compound; space group; case; theory; result
iron platinum nitride (Fe3PtN); Pm-3m, No. 221; C_N, 25% C; PBEsol; "density of states within about 0.4 eV of the Fermi energy 0.894 states/eV per atom; spin polarization around the Fermi energy -45.88 %; net magnetic moment of the simulation cell (spin only) 31.43 μ_B; maximum local spin moment 2.289 μ_B"
cesium thallium telluride (CsTlTe); P3m1, No. 156; Hg_Tl, 1 in 9; r2SCAN; "calculated largest energy gap near the Fermi level 0.732 eV; calculated gap between the highest occupied and lowest unoccupied levels 0.213 eV"